Computed values

- asymmetric high-angle grain boundary in bcc Mo, Σ33 (-2 -13 5)/(-3 -3 2), 33.6°, with interstitial C impurity, ML-potential energy ranking 24 of 76 (1 = lowest energy), solute loading 0.72 atoms per nm²: r2SCAN shortest C-Mo distance 2.08 Å, Bader charge of the C solute -1.53 e, Voronoi volume of the C solute 9.9 Å³